1,3-CHD* → cyclo[CH2CHCHCHCHCH]* + H* on the Rh(100) surface, chd: 1,3-cyclohexadiene | rev-vdW-DF2 (remark: this method missed its lab check) | Ea from the adsorbed reactant 0.18 eV | ETS − E(gas-phase reactant) -2.50 eV
the reaction Mo(CH2CHCH2)Cp(CO)2* → Mo(CH2CHCH2)(CO)2* + (Cp)* on Mo(110) precovered with 9.1 NH per nm², 1.75 nm² cell | r2SCAN+rVV10//rev-vdW-DF2 (remark: the same calculation in rev-vdW-DF2 missed its lab check on clean surfaces' barriers; the layer has a lower arrangement that the search missed; the layer rearranges into a higher form than its reference, and a lower one may exist; a lower path may have been missed; DFT didn't follow the whole path) | Ea from the adsorbed reactant 3.04 eV | ETS − E(gas-phase reactant) -0.54 eV
chd* → cyclo[CH2CHCHCHCHCH]* + H* over ruthenium (0001) precovered with 2.9 CH2CHCH2 adsorbates per nm², 1.02 nm² cell, chd: 1,3-cyclohexadiene | rev-vdW-DF2 (remark: this method missed its lab check on clean surfaces' barriers) | Ea from the adsorbed reactant 0.21 eV | ETS(covered) − ETS(clean), both relative to the gas phase 0.91 eV
CH3CH2I* → CH3CHI* + H* on Ir(111) precovered with 7.8 CO/nm², surface cell area 1.03 nm² | optB88-vdW//rev-vdW-DF2 (remark: the same calculation in rev-vdW-DF2 missed its lab check on clean surfaces' barriers; the layer rearranges into a higher form than its reference, and a lower one may exist; the barrier may be too high, as the path starts above the reactants' lowest state) | Ea from the adsorbed reactant 1.67 eV